Calculated properties

TASK gives CaBi2O4 [C2/m] a median optical transition energy of 7.955 eV.

PBEsol predicts that ordered Ag2SiTe0.5S0.5Se2 [Pmc21] (2 + 2 superlattice) has a median optical transition energy of 3.819 eV.